Simulation summary

Task: estimate the r2SCAN+rVV10 result for an O atom (in OH; bonded to H, and to Si of the surface; donating an H bond to O) of reacted H2O2 (split into 2 × OH (on Si)) on bare NiSi (010) substrate (Pnma axes, b < a, c) (adsorbed at a surface density of 0.89 × 10¹⁴ per cm²) (remark: the thin slab distorts; the surface is metastable, as it has a lower form; other products may be lower).
Answer: bond length d(O-H) 0.97 Å, O(adsorbate)-Si(surface) bond distance 1.64 Å, H···O distance of the donated hydrogen bond 1.87 Å and z coordinate relative to the highest non-hydrogen atom of the slab without adsorbate 1.7 Å

Q: What does one-shot HSE06 on r2SCAN+rVV10 orbitals and geometries give for an isolated slab with 3 metal-atom layers built from bulk P42/nmc HfO₂ in the (101) orientation (indexed with a = 3.6 Å, b = 3.6 Å, c = 5.2 Å, coverage of 4 H₂O per 45 Å² on each surface) (remark: not checked against measurements; it may have no barrier to the lower form; sensitive to the arrangement of H; only metastable)?
A: The change in ionization potential relative to the bare film (from the bulk VBM, averaged over both surfaces) is -1.96 eV.

Q: What does transition-state theory on rev-vdW-DF2 with r2SCAN+rVV10's prefactor give for an isolated Ti adatom on the bare AlN(10-10) surface (remark: the same calculation in r2SCAN+rVV10 missed its lab check on barriers; the adatom is metastable, as it's lower once it enters or rearranges the surface; assumes that the spin changes freely along the path)?
A: The hop frequency per pathway in the easiest direction at 25 °C is 0.092 s⁻¹, the hop frequency per pathway in the easiest direction at 100 °C is 59 s⁻¹, the hop frequency per pathway in the easiest direction at 250 °C is 94000 s⁻¹ and the hop frequency per pathway in the easiest direction at 400 °C is 5.6e+06 s⁻¹.

Task: estimate the transition-state theory on optB88-vdW//r2SCAN+rVV10 result for the reaction O-H* + Ru(chd)(CO)3 → O-Ru(CO)3(chd·H)* (Ru(chd)(CO)3 = tricarbonyl(1,3-cyclohexadiene)ruthenium) at a full inhibitor layer of acetic acid (bound by AcOH + OH* → C2H3O2* + H2O; 3.4 per nm²), less one molecule per cell, on a-SiO₂ with a surface OH coverage of 4.1 per nm² (A = 1.45 nm², P = 10 Pa) (remark: not checked against measurements; an unconfirmed saddle; one patch of a glass that a learned potential made; the product can fall back, so it assumes a further step that takes 1 s; the slab has a lower form; with estimated vibrations).
Answer: log10(r_net / s⁻¹) per site at 150 °C, competing reactions neglected -12.5, log10(r_net / s⁻¹) per site at 250 °C, competing reactions neglected -13.1 and log10(r_net / s⁻¹) per site at 350 °C, competing reactions neglected -13.5

Q: What does HSE06 + Boltzmann transport with a constant mean free path give for eta2-CuAl (C2/m, monoclinic) (relaxed using the r2SCAN functional, b the shortest axis and a the longest) (remark: not checked against measurements)?
A: The Δρ⊥/ρ0 (orbital, averaged over three axes, Bλ = 100 T·nm) is 1.8 %, the Δρ⊥/ρ0 (orbital, averaged over three axes, Bλ = 1000 T·nm) is 33 %, the relative resistivity change from orbital motion in a longitudinal magnetic field, averaged over three axes at Bℓ = 100 T nm is 0.96 % and the relative resistivity change from orbital motion in a longitudinal magnetic field, averaged over three axes at Bℓ = 1000 T nm is 18 %.

Q: What does RPBE//r2SCAN+rVV10 give for the reaction 1/2 N2(g) → N(surface) on N-adsorbed Al(110) (θ = 2.2 N/nm², initially adsorbate-free surface) (periodic surface cell, 0.90 nm² in area) (remark: r2SCAN+rVV10 missed its lab check; a rebuilt layer, which a real surface needn't reach)?
A: The mean ΔE_rxn from zero up to this coverage is -0.83 eV and the average ΔE of reaction over the coverage range from 1.1 per nm² to the present coverage is -0.96 eV.

Task: estimate the r2SCAN meta-GGA result for F_i in a-In-Ga-Zn-O (In:Ga:Zn = 3:1:2) (q = -1, fluoride, d(F–In) = 2.17 Å, 2.26 Å) (remark: a learned potential made the glass).
Answer: harmonic frequency of the defect's highest localized mode with the host clamped 318 cm^-1 and QTAIM charge of that F atom -0.80 e

Task: estimate the r2SCAN+rVV10//rev-vdW-DF2 result for the reaction Ta(N(CH3)2)* → Ta(CH3NCH2)* + H* on Si-terminated TaSi2(10-12) (remark: the same calculation in rev-vdW-DF2 missed its lab check; the barrier may be too low, as DFT didn't follow the whole path).
Answer: transition-state energy relative to the adsorbed reactant 1.14 eV

Q: What does PBE0-D3(BJ) give for gaseous InMe(OMe)2?
A: The μ is 1.02 D, the HOMO level is -7.17 eV, the calculated H-L gap is 6.05 eV, the zero-point energy (ZPE) is 309.1 kJ mol⁻¹, the standard molar entropy S°_m(298 K) is 441 J/(mol K) and the harmonic ν̃ of the most intense IR band is 1136 cm^-1.

Task: estimate the rev-vdW-DF2 result for adsorbed SiH₃ on Si-terminated Mo₅Si₃(110).
Answer: d_min(Si–Mo), adsorbate Si to surface Mo 2.48 Å, d_min(H–Mo), adsorbate H to surface Mo 1.85 Å and maximum Si–H bond distance in the adsorbate 1.63 Å

Task: estimate the HSE06 on r2SCAN geometries result for an extra Ag atom in amorphous SiO2 (Fermi level at mid-gap) (remark: not checked against measurements; a learned potential made the glass).
Answer: energetically favored charge state 1 e

Q: What does RPBE//rev-vdW-DF2 give for the reaction SiHN(CH3)2* → N(CH3)2* + SiH* on Si-terminated PtSi(011) (axes b < a < c) (remark: not checked against measurements)?
A: The energy change of the surface reaction, each species adsorbed on its own is -0.05 eV.